DFT results

Compound & System & Functional & Remark & Reaction energy per molecule (from the uncoated surface and the gas, negative if favourable) [eV] \\
\hline
bare rutile SnO$_{2}$(110) & ordered monolayer of the carboxylic acid C19H38O2 (R-COOH → RCOO* + H*, R = octadecyl, H* on a surface anion), coverage 2.33 molecules nm⁻², 1 per surface cell & BEEF-vdW on rev-vdW-DF2 geometries & not checked against measurements; sensitive to the slab's thickness & -3.39 \\